Simulation summary

[r²SCAN] Y-Ni-Rh compound Y2NiRh (space group P4/mmm): unscreened Drude plasma frequency ħω_p = 5.38 eV, lowest principal unscreened plasma frequency = 4.96 eV, energy of the lowest plasmon mode = 10.72 eV, −ε1/ε2 at 633 nm = 0.45, solar absorptance of an opaque sample = 41 %, VLT (10 nm film) = 43 %
[r2SCAN+rVV10] Ba-Mg-Ag-Bi compound BaMgAgBi2 (space group I-4m2): Re εr at 633 nm wavelength = 7.3, imaginary relative permittivity (2nk) at 633 nm = 9.8
[r²SCAN] Y2PtAu3Al4 (space group P-4m2): width of the energy range where the principal components of Re ε differ in sign = 0.00 eV, mean interband ε″ (800–2500 nm) = 32
[r2SCAN shifted to the HSE06 gap] K3Tl2RhO6 (potassium thallium rhodium oxide) (space group C2/m): refractive index in the long-wavelength limit = 2.37, ion-clamped dielectric constant = 5.63, n(589 nm) = 2.71, optical birefringence (λ → ∞) = 0.478, Δn at 589 nm = 0.825, photon energy hν at the 1 per micron onset of direct absorption = 2.26 eV
[r²SCAN] Mg-In-Sn compound Mg2In8Sn (space group P4/mmm): R(450 nm) = 87 %, R(550 nm) = 88 %, R(633 nm) = 87 %, R(650 nm) = 86 %
[r2SCAN+U] Sr3Ti2MoO9 (strontium titanium molybdenum oxide) (space group C2/m): Mo quadrupolar coupling constant CQ (absolute value) = 5.17 MHz, highest zero-field quadrupole resonance frequency of the Mo nuclei = 1.55 MHz
[r²SCAN] CuSbO3F (space group P-1): total magnetic moment per atom = 0.00 Bohr magnetons per atom
[r²SCAN] Ti3Cr2Ge3 (titanium chromium germanide) (space group P6_3/mcm): Vzz(Ti) = -1.65 ×10²¹ V/m², titanium electric field gradient (EFG) asymmetry parameter = 0.86, Ti quadrupolar coupling constant CQ (absolute value) = 9.83 MHz, highest zero-field quadrupole resonance frequency of the Ti nuclei = 1.94 MHz, Vzz(Cr) = -0.88 ×10²¹ V/m², chromium electric field gradient (EFG) asymmetry parameter = 0.00